{"formula": "LaSc2ZrO", "sg": "P4/mmm, No. 123", "xc": "r2SCAN", "lanthanum electric field gradient (Vzz) [×10²¹ V/m²]": -26.5, "(Vxx − Vyy)/Vzz at the La site": 0.00, "La quadrupolar coupling magnitude [MHz]": 132, "highest nuclear quadrupole resonance frequency of lanthanum [MHz]": 28.2, "scandium electric field gradient (Vzz) [×10²¹ V/m²]": -2.16, "(Vxx − Vyy)/Vzz at the Sc site": 0.66}